Calculated properties

Within DFT-PBE, MgV2O4 (Imma) (+1.5% shear strain between [100] and [001]) is found to have a magnetic moment of 0.6 μB/atom.

nickel tungsten oxide (NiWO4) (Cmmm) (spins alternating (010) planes) was studied in optB88-vdW, where its magnetic moment equals 0.0 μB/atom.

Within DFT-PBEsol, MnFeCo intermetallic (I4mm) (+1% uniaxial strain along [100]) is found to have a magnetic moment of 2.1 μB/atom.

Within SCAN, CdMnS2Sb2 (Pm) is found to have a magnetic moment of 0.5 μB/atom.

SrRuO3 (I4/mcm) (+0.5% biaxial strain in the (001) plane) was studied in DFT-PBEsol, where its magnetic moment equals 0.3 μB/atom. Experiment gives unstrained SrRuO3 (orthorhombic) a saturation moment per atom of 0.28 μB (low temperature).

PdNi2 intermetallic (Immm) (-0.75% uniaxial strain along [001]) was studied in WC, where its magnetic moment equals 0.6 μB/atom.

bismuth iron oxide (BiFeO3) (P4mm) (+1.6% biaxial strain in the (001) plane) was studied in rev-vdW-DF2, where its magnetic moment equals 0.0 μB/atom. Measurements on BiFeO3 (perovskite) find a saturation moment per atom of 0.01 μB (in a saturating field, 5 K, weak ferromagnetism of canted antiferromagnet, epitaxial film, SQUID magnetometry).

Within revTPSS, FePt2Pd intermetallic (P4/mmm) is found to have a magnetic moment of 1.1 μB/atom.

Within DFT-PBE, TaMnC (I-4m2) (remark: not the ground state) is found to have a magnetic moment of 0.7 μB/atom.

Within HSEsol, RbFeCl3 (rubidium iron chloride) (P63/mmc) (+2% biaxial strain in the (0001) plane) is found to have a magnetic moment of 0.8 μB/atom.

Within revPBE, FeCoB (iron cobalt boride) (Fmmm) is found to have a magnetic moment of 1.0 μB/atom.

Within r2SCAN+D4, thulium mononitride (TmN) (Fm-3m) (remark: not the ground state) is found to have a magnetic moment of 1.0 μB/atom.